Crystal & Symmetry & System & Theory & Remark & Formation energy [eV] \\
\hline
Nb2WVS8 & Pmm2 & neutral v_Nb (site 2 of 2), 24-atom cell, from the pure elements & r2SCAN+D3(BJ) & doubtful: the cells may be in different spin or electronic states, so their differences needn't come from the stated change & 5.2 \\
triclinic Tl$_{2}$Se$_{2}$O$_{5}$ & No. 1 & neutral V$_{Tl}$ center (5-fold site), 27-atom cell, from the pure elements & r²SCAN & - & 2.4 \\
cubic Ba$_{3}$Co$_{4}$Ge$_{4}$ & No. 217 & neutral V$_{Ba}$ center, 33-atom cell, from the pure elements & PET-OMat-S (machine-learned potential) & - & 1.6 \\
cubic Sr$_{2}$FeTaO$_{6}$ & No. 225 & neutral V$_{O}$ center, 30-atom cell, from the pure elements & r²SCAN & not the ground state; doubtful: the run may have ended in a false, metastable or unconverged electronic or spin state & 5.0 \\
rhombohedral Sc$_{4}$RhPd$_{2}$In & No. 166 & neutral In$_{Pd}$ center, 32-atom cell, from the pure elements & optB88-vdW & doubtful: it includes the strain energy of another functional's geometry & 1.3 \\
Pt2SnSb3 & Pm & neutral Pt vacancy (next to 5 Sb and 1 Sn), 24-atom cell, from the pure elements & LDA & doubtful: it includes the strain energy of another functional's geometry & 2.8 \\
tetragonal Y$_{4}$FeZn$_{3}$ & No. 123 & neutral Zn$_{Y}$ center (8-fold site), 32-atom cell, from the pure elements & PET-OMat-S (machine-learned potential) & - & 0.7 \\
cubic TiRhCuSn & No. 216 & neutral V$_{Cu}$ center, 32-atom cell, from the pure elements & PBEsol & - & -0.2 \\
rhombohedral Na$_{2}$SrPbCl$_{6}$ & No. 146 & neutral H$_{i}$ center, 40-atom cell, from the pure elements & HSE06 & doubtful: it includes the strain energy of another functional's geometry & 2.8 \\
monoclinic Mo$_{4}$S$_{2}$Se$_{5}$Te & No. 6 & neutral Te$_{Mo}$ center (next to 1 S, 3 Se and 2 Te), 24-atom cell, from the pure elements & r2SCAN+D3(BJ) & - & 5.3 \\
triclinic RaGa$_{2}$SiSe$_{6}$ & No. 1 & neutral V$_{Se}$ center (site 3 of 6), 30-atom cell, from the pure elements & HSE06 & - & 2.0 \\
MgRuCoSi & F-43m & neutral Si-on-Mg antisite, 32-atom cell, from the pure elements & LDA & - & -2.2 \\
orthorhombic Sc$_{2}$GaAl$_{2}$N$_{5}$ & No. 44 & neutral Al$_{Sc}$ center (site 1 of 2), 50-atom cell, from the pure elements & HSE06 & - & 0.4 \\
rhombohedral SrNiGe$_{2}$ & No. 166 & neutral V$_{Sr}$ center, 32-atom cell, from the pure elements & r2SCAN+rVV10 & - & 3.2 \\
Ga4Al3As6Sb & Cm & neutral Al vacancy (site 1 of 3), 56-atom cell, from the pure elements & mBEEF & doubtful: it includes the strain energy of another functional's geometry & 3.6 \\
NaBe4As3 & R-3m & neutral As vacancy (4-fold site), 32-atom cell, from the pure elements & rSCAN & doubtful: it includes the strain energy of another functional's geometry & 3.4 \\
tetragonal Ru$_{2}$CuO$_{6}$ & No. 136 & neutral Cu$_{Ru}$ center, 36-atom cell, from the pure elements & r²SCAN & - & 2.8 \\
tetragonal Ta$_{2}$W$_{2}$Ru & No. 139 & neutral Ru$_{Ta}$ center, 25-atom cell, from the pure elements & r²SCAN & - & 1.3 \\
tetragonal Zn$_{2}$SnSiN$_{4}$ & No. 82 & neutral Sn$_{Zn}$ center (site 1 of 2), 40-atom cell, from the pure elements & HSE06 & doubtful: it includes the strain energy of another functional's geometry & 4.2 \\
orthorhombic TaWMoP$_{3}$ & No. 25 & neutral V$_{W}$ center (site 1 of 2), 48-atom cell, from the pure elements & SevenNet-l3i5 (machine-learned potential) & - & 1.1 \\
AuCuSn3 & P-1 & neutral Au-on-Cu antisite, 30-atom cell, from the pure elements & HSE06 & doubtful: it includes the strain energy of another functional's geometry & -0.2 \\
cubic V$_{6}$IrAu & No. 200 & neutral v$_{Au}$ center, 32-atom cell, from the pure elements & HSE06 & doubtful: it includes the strain energy of another functional's geometry & 4.0 \\
MnNiCu2 & P4/mmm & neutral H interstitial, 32-atom cell, from the pure elements & r²SCAN & - & 0.3 \\
orthorhombic HfNbN$_{2}$ & No. 57 & neutral V$_{Hf}$ center, 32-atom cell, from the pure elements & PET-MAD-S 1.6 (machine-learned potential) & - & 3.7 \\
tetragonal Zr$_{2}$TiNbN$_{4}$ & No. 99 & neutral V$_{N}$ center (next to 1 Ti and 5 Zr), 32-atom cell, from the pure elements & rMS-RPBEl & doubtful: it includes the strain energy of another functional's geometry & 2.8 \\
tetragonal LaZn$_{2}$GaGe & No. 129 & neutral Ge$_{Ga}$ center, 40-atom cell, from the pure elements & optB86b-vdW & doubtful: it includes the strain energy of another functional's geometry & 0.3 \\
TaSn2S4Se2 & C2/m & neutral Se interstitial, 27-atom cell, from the pure elements & MACE-MPA-0 (machine-learned potential) & doubtful: it includes the strain energy of another functional's geometry & 1.9 \\
tetragonal Mg$_{2}$Rh$_{2}$Si & No. 127 & neutral Mg$_{Si}$ center, 40-atom cell, from the pure elements & optB88-vdW & doubtful: it includes the strain energy of another functional's geometry & 1.0 \\
cubic Ba$_{2}$ZrRuO$_{6}$ & No. 225 & neutral V$_{O}$ center, 30-atom cell, from the pure elements & HSE06 & doubtful: it includes the strain energy of another functional's geometry & 4.0 \\
hexagonal WMo$_{2}$Te$_{6}$ & No. 187 & neutral V$_{Te}$ center (site 2 of 3), 36-atom cell, from the pure elements & HSE06 & doubtful: it includes the strain energy of another functional's geometry & 3.1 \\
trigonal W$_{3}$CrCN$_{3}$ & No. 156 & neutral Cr$_{W}$ center (site 2 of 3), 32-atom cell, from the pure elements & PBEsol & - & -0.4 \\
tetragonal La$_{2}$TiIr$_{4}$Ge$_{3}$ & No. 115 & neutral V$_{Ir}$ center (site 2 of 3), 30-atom cell, from the pure elements & r²SCAN & - & 1.8 \\